Simulation summary

CaSiTeO$_{6}$ (P312) / DFT (r2SCAN) / calculated band gap: 4.29 eV
Li$_{3}$TlCl$_{6}$ (C2/m) / hybrid DFT (HSE06) / calculated band gap: 3.28 eV
cubic perovskite PZO / hybrid DFT (HSE06) / calculated band gap: 3.48 eV
trisodium vanadate (Pmn2$_{1}$) / DFT (r2SCAN) / calculated band gap: 4.48 eV